r2SCAN gives an O atom (bonded to 1 In, 1 Ga and 1 Zn; 3.98 Å from the defect) at interstitial H (charge +1; as a hydroxyl; nearest metals Ga at 2.3 Å, Zn at 2.6 Å, In at 2.6 Å, Zn at 3.1 Å and Zn at 3.4 Å) in low-density amorphous structure of InGaZnO₄ at 5.24 grams per cubic centimetre (remark: not checked against measurements; a learned potential made the glass; without the cell's charged background, about 0.2 eV higher per unit of positive charge; with the core hole its sign may differ) an initial-state O 1s binding-energy shift (relative to its element's mean in the defect-free film) of -0.38 eV and an initial-state O 1s binding-energy shift (relative to the same atom without the defect) of 0.04 eV.